First-principles data

Cu2OF2 in Ibam by r²SCAN+U -> EFG Vzz (Cu) -23.1 ×10²¹ V/m², (Vxx − Vyy)/Vzz at the Cu site 0.42, Cu quadrupolar coupling magnitude 123 MHz, highest-frequency Cu NQR line 63.1 MHz, EFG Vzz (O) 3.78 ×10²¹ V/m², (Vxx − Vyy)/Vzz at the O site 0.52
FeV(PO₄)₂(OH)₂ in P-1 by r²SCAN+U -> electron effective mass for density of states calculations 5.0 m_0, conduction band effective density of states Nc at 300 K 2.8e+20 cm⁻³, ΔE to next CB (same spin) 0.01 eV, valence-band hole effective mass 5.0 m_0, hole DOS effective mass 6.5 m_0, Nv at 300 K 4.2e+20 cm⁻³
Y₃Mg₉Ag₂ in Immm by DFT (r2SCAN) -> atomic volume 23.9 Å³ per atom
Cu₂Fe₂Br₇ in C2/c by r²SCAN+U+rVV10 -> EFG Vzz (Cu) 8.80 ×10²¹ V/m², (Vxx − Vyy)/Vzz at the Cu site 0.47, Cu quadrupolar coupling magnitude 46.8 MHz, highest-frequency Cu NQR line 24.2 MHz, EFG Vzz (Fe) 15.3 ×10²¹ V/m², (Vxx − Vyy)/Vzz at the Fe site 0.43
Sc₃NiIr₂ in Cmmm by DFT (r2SCAN) -> mean Sc Bader volume 9.9 Å3, mean Ni Bader volume 18.8 Å3, mean Ir Bader volume 24.7 Å3
LaNiPtSn₂ in P2₁/m by DFT (r2SCAN) -> Im ε_inter at ħω = 0.5 eV 62, Im ε_inter at ħω = 0.75 eV 44, Im ε_inter at ħω = 1 eV 32, Im ε_inter at ħω = 1.25 eV 24, Im ε_inter at ħω = 1.5 eV 19, Im ε_inter at ħω = 2 eV 13
CsSrHoCl6 in P312 by r²SCAN+rVV10 shifted to the HSE06 gap -> long-wavelength refractive index 1.60, optical dielectric constant 2.55, refractive index at 589 nm 1.62, Δn (long-wavelength limit) 0.009, refractive-index anisotropy at 589 nm 0.009, Abbe coefficient 45
Cs₂H₂As₂O₇ in C2/c by DFT (r2SCAN) -> Cs 5p orbital occupancy per atom 6.0, occupied Cs 5p band center relative to the valence band maximum -5.65 eV, H 1s orbital occupancy per atom 0.4, occupied H 1s band center relative to the valence band maximum -6.32 eV, As 4s orbital occupancy per atom 0.5, occupied As 4s band center relative to the valence band maximum -8.17 eV
CoC₈O₄F₄·4H₂O in P-1 by r²SCAN+U+rVV10 -> net magnetization 0.10 μ_B/atom
PdIrVO₆ in P-31c by r²SCAN shifted to the HSE06 gap -> ordinary refractive index at 589 nm 2.45, index of refraction for c-polarized light (589 nm) 2.42
SrAg₂CuF₆ in P2₁/c by DFT (r2SCAN) -> distance between the nearest copper and fluorine atoms 1.91 Å, distance between the nearest silver and fluorine atoms 2.36 Å, distance between the nearest strontium and fluorine atoms 2.40 Å
SmCoSi2 in Cmcm by DFT (r2SCAN) -> elastic modulus c11 200 GPa, elastic modulus c12 88.6 GPa, elastic modulus c13 67.2 GPa, elastic modulus c22 233 GPa, elastic modulus c23 101 GPa, elastic modulus c33 230 GPa
K₂MgI₂Br₂ in C2/m by r²SCAN+rVV10 -> Mg quadrupolar coupling magnitude 9.42 MHz, highest-frequency Mg NQR line 2.82 MHz, EFG Vzz (I) -17.1 ×10²¹ V/m², (Vxx − Vyy)/Vzz at the I site 0.50, I quadrupolar coupling magnitude 285 MHz, highest-frequency I NQR line 81.8 MHz
K₂CrCl₄ in P4/mmm by r²SCAN+U+rVV10 -> convex hull distance ΔE_hull 30 meV per atom, density 2.24 g/cm3
Cr₄Zn₂CN in P-3m1 by DFT (r2SCAN) (remark: metallic, and in good metals electrons carry most of the heat) -> Pugh's ratio B/G 1.32, longitudinal sound velocity vL 6.46 km/s, speed of sound (transverse waves) 3.97 km/s, mean sound speed 4.38 km/s, Debye temperature 577 K, minimum lattice contribution to the thermal conductivity 1.6 W/m·K
CsSrHgI5 in C2/c by r²SCAN+rVV10 -> calculated minimum direct band gap with spin-orbit coupling 2.12 eV
C₁₄H₁₄FNO₂ in P-1 by hybrid DFT (HSE06) -> calculated min. direct gap 5.19 eV, calculated Eg^SOC 5.13 eV
Fe₄Pd₅Au in P4/mmm by DFT (r2SCAN) -> plasma frequency ωp 6.42 eV, √⟨v_F²⟩ 5.88 ×10⁵ m/s, interconnect figure of merit ρλ 8.87 ×10⁻¹⁶ Ω m², minimum plasma energy ħω_p 6.05 eV, maximum Drude plasma frequency 6.59 eV, product of bulk resistivity and mean free path (ρ0λ) along the optimal axis 7.38 ×10⁻¹⁶ Ω m²
SrIrGa₃ in I4mm by DFT (r2SCAN) -> volume-normalized absorption cross section of a small nanosphere in water (400–700 nm) 26 μm²/μm³, volume-normalized absorption cross section of a small nanosphere in water (700–1350 nm) 3.6 μm²/μm³
NiCu₅Ga₂ in P4/mmm by DFT (r2SCAN) -> ε′(633 nm) -13, ε″(633 nm) 12
Sr₃AuGa in C2/m by DFT (r2SCAN) -> total spin moment (SOC included) 0.34 μB per formula unit
Mo₂O₃(PO₄)₂ in P2₁/m by DFT (r2SCAN) -> electron effective mass m* 7.80 m_0
Ba₂AgAu₄Zn₃ in P-4m2 by DFT (r2SCAN) -> incompressibility 66 GPa
YNi₅Ge₃ in Pnma by DFT (r2SCAN) -> Ge 4p orbital occupancy per atom 3.1, band center ε_4p − EF of occupied Ge states -4.02 eV